{"formula": "YHF2", "sg": "P4/mmm, tetragonal", "xc": "DFT-PBE", "electron effective mass m* [m_e]": 1.91}
{"formula": "LaYH6O6", "sg": "P-6, hexagonal", "case": "under biaxial strain of +2.4% in the (0001) plane, other dimensions fixed", "xc": "DFT-r2SCAN", "electron effective mass m* [m_e]": 0.60}
{"formula": "gallium niobate (GaNbO4)", "sg": "P21/c, monoclinic", "case": "lattice fixed to that of AlNbO4", "xc": "DFT-PBEsol", "electron effective mass m* [m_e]": 0.87}
{"formula": "Sr2ZnTeO6", "sg": "C2/m, monoclinic", "xc": "DFT-PBEsol", "electron effective mass m* [m_e]": 0.38}
{"formula": "GaScN2", "sg": "Cm, monoclinic", "xc": "DFT-PBE", "electron effective mass m* [m_e]": 0.36}
{"formula": "PbFCl-type SrFCl", "case": "+3% strain applied along the [100] axis", "xc": "DFT-r2SCAN", "electron effective mass m* [m_e]": 0.55}
{"formula": "LaFe3B4O12", "sg": "R32", "case": "+0.75% biaxial strain in the (0001) plane", "xc": "DFT-PBEsol", "remark": "not the ground state; doubtful", "electron effective mass m* [m_e]": 6.45}
{"formula": "MoW3S6Se2", "sg": "Cm", "case": "-0.8% uniaxial strain along [001]", "xc": "PBE+D3(BJ)", "remark": "doubtful", "electron effective mass m* [m_e]": 0.52}